DFT results

Formula; Symmetry; Case; Method; Remark; Result; observed
free-standing 1T-HfS2 monolayer with Cr at the Hf site; -; -; r2SCAN+rVV10 with spin–orbit coupling; such values missed their lab check; "(+1/-1) charge transition level above the VBM -0.21 eV; (+1/-1) charge transition level below the CBM 1.77 eV; (+1/-1) transition level referenced to vacuum -6.85 eV"; -
cubic boron arsenide; F-43m, no. 216; Si_As; r2SCAN with HSE06 band edges + a hydrogenic model with r2SCAN's band mass; this method missed its lab check; "(0/-1) charge transition level above the VBM 0.07 eV; (0/-1) charge transition level below the CBM 1.76 eV"; -
monoclinic hafnia; -; Fe_i; r2SCAN with HSE06 band edges; "a lower state may be missing; less sure for a partly filled d or f shell; the host's gap may be too narrow"; "(+3/+2) charge transition level above the VBM 1.98 eV; (+3/+2) charge transition level below the CBM 3.70 eV; (+2/+1) charge transition level above the VBM 3.27 eV; (+2/+1) charge transition level below the CBM 2.42 eV; (+1/0) charge transition level above the VBM 4.28 eV; (+1/0) charge transition level below the CBM 1.41 eV"; -
rutile (titanium dioxide); -; Mn_i; DD-RSH-CAM; "a lower state may be missing; less sure for a partly filled d or f shell; this method missed its lab check"; "(+4/+3) charge transition level above the VBM 1.77 eV; (+4/+3) charge transition level below the CBM 2.32 eV; (+3/+2) charge transition level above the VBM 3.09 eV; (+3/+2) charge transition level below the CBM 0.99 eV; (+2/+1) charge transition level above the VBM 3.56 eV; (+2/+1) charge transition level below the CBM 0.53 eV"; -
WO3; P21/c; H on O's site, on the 4e site with 2 W neighbours at a mean 1.91 Å; DD-RSH-CAM; "a lower state may be missing; a less sure level; this method missed its lab check"; "(+1/0) charge transition level above the VBM 3.28 eV; (+1/0) charge transition level below the CBM 0.59 eV"; -
diamond cubic silicon; Fd-3m, no. 227; Mn_i, net spin moment: 4 μB for charge +1, 3 μB for charge 0; r2SCAN; this method missed its lab check; "(+1/0) charge transition level above the VBM 0.47 eV; (+1/0) charge transition level below the CBM 0.31 eV"; Si (Fd-3m): defect level above the valence band = 0.75 eV (for Mn, donor (0/+), interstitial), defect level below the conduction band = 0.42 eV (for Mn, donor 0/+, interstitial)
2% biaxially tensile-strained free-standing ML 2H-WSe2 containing one Ta_W defect; -; -; dielectric-dependent range-separated hybrid r2SCAN; such values missed their lab check; "(0/-1) charge transition level above the VBM 0.83 eV; (0/-1) charge transition level below the CBM 1.46 eV; (0/-1) transition level referenced to vacuum -5.01 eV"; -
In_BV_N in an unsupported honeycomb BN monolayer (h-BN); -; -; rev-vdW-DF2; such values missed their lab check; "(+1/0) charge transition level above the VBM 0.88 eV; (+1/0) transition level referenced to vacuum -5.09 eV; (0/-1) charge transition level above the VBM 2.51 eV; (0/-1) transition level referenced to vacuum -3.46 eV"; -
orthorhombic HfZrO4 (HZO); Cmmm, no. 65; Na_Hf; HSE06; the host's gap may be too narrow; "(+1/0) charge transition level above the VBM 0.56 eV; (+1/0) charge transition level below the CBM 4.76 eV; (0/-3) charge transition level above the VBM 1.05 eV; (0/-3) charge transition level below the CBM 4.27 eV"; -
beta-Ga2O3; C2/m; Ni on Ga's site, in its lowest form at each charge; r2SCAN; not checked against measurements; "(0/-1) charge transition level above the VBM 1.41 eV; pressure coefficient of the energy separation from the VBM up to the (0/-1) level 29 meV/GPa; pressure dependence of the (0/-1) level depth below EC, d(EC − ET)/dP 16 meV/GPa"; -
CuAu-I GaAlAs2; -; Ta_Al, chemically ordered alloy; DD-RSH-CAM; "spin-orbit coupling matters here, and is left out; less sure for a partly filled d or f shell"; "(+2/+1) charge transition level above the VBM 0.32 eV; (+2/+1) charge transition level below the CBM 1.71 eV; (+1/0) charge transition level above the VBM 0.83 eV; (+1/0) charge transition level below the CBM 1.20 eV"; -
free-standing 1T-SnS2 monolayer with Ga at the Sn site; -; -; HSE06; "the defect holds the carrier little better than the perfect sheet does; the same atoms are lower as another defect; such values missed their lab check"; "(+2/+1) charge transition level above the VBM -0.59 eV; (+2/+1) charge transition level below the CBM 3.12 eV; (+2/+1) transition level referenced to vacuum -8.04 eV"; -
cubic yttria; -; Sr_Y, substitutional site 8a, coordination number 6 with O ligands, mean bond length at the site 2.28 Å; DD-RSH-CAM; "a lower state may be missing; the host's gap may be too wide; this method missed its lab check"; "(0/-1) charge transition level above the VBM 1.91 eV; (0/-1) charge transition level below the CBM 5.17 eV"; -
monoclinic InGaZnO4 (IGZO); P2/m, no. 10; N_i, cation-ordered structure, total magnetic moment 0 μB for q = +3 and 1 μB for q = +2; HSE06; an unsure charge correction; "(+3/+2) charge transition level above the VBM 0.94 eV; (+3/+2) charge transition level below the CBM 2.08 eV"; -
wurtzite aluminum nitride; P6_3mc, no. 186; V_Al–Be_Al center, net spin moment: 0 μB for charge 0, 1 μB for charge -1; HSE06; "the spin is unsure; may be a broken-symmetry spin state"; "(0/-1) charge transition level above the VBM 1.53 eV; (0/-1) charge transition level below the CBM 4.06 eV"; -
Bi adatom defect in free-standing monolayer InSe; -; -; dielectric-dependent range-separated hybrid r2SCAN; "the same atoms are lower as another defect; such values missed their lab check"; "(0/-1) charge transition level above the VBM 3.30 eV; (0/-1) charge transition level below the CBM -0.13 eV; (0/-1) transition level referenced to vacuum -3.64 eV"; -